[r2SCAN+rVV10] amorphous InGaZnO4 with 6.9 OH per nm², band of the C-C stretch of CH3 bonded to C (mixed with the twist of SiH2 bonded to N and O; Si-N stretch of NH bonded to C and Si; the 3rd highest in wavenumber of 4 such; one mode per cell) at the reacting site before the step O-SiH2(NHtBu)* + H2O → O-SiH2(OH)* + tBuNH2 (earlier: SiH2(NHtBu)2 binds at O-H and loses NHtBu as tBuNH2), 1.2 nm² cell (remark: one small patch, and a learned potential made the glass): mean bond length ⟨r⟩ of the stretching bonds = 1.531 angstrom, Cartesian force constant of the bonded pair projected onto the bond axis = 16.5 eV/Å², contribution of the assigned motion to the band = 23 %